RPA, on RPBE's structures predicts that the B2 RhIn (110) surface (sites: 1) has an oxygen adsorption energy in the random phase approximation of 0.97 eV, a RPA adsorption energy of OH of 0.06 eV and a RPA adsorption energy of O relative to that of OH of 0.91 eV. r2SCAN predicts that AuZn16Sn8Si8P31 (space group P1) has a shear modulus μ of 45 GPa and a Young's modulus of elasticity of 114 GPa. PBEsol predicts that the AcNi2As2 (010) surface (space group No. 62) (non-spin-polarized) has a surface formation energy of 1.19 J/m². r2SCAN predicts that NaLa2CoO6 (space group No. 14) (remark: the magnetic order is undecided) has a site magnetic moment (max.) of 1.42 Bohr magnetons, a saturation magnetization of 0.00 T and an energy advantage of parallel spin alignment over the best alternative arrangement of 0.0 meV per magnetic atom.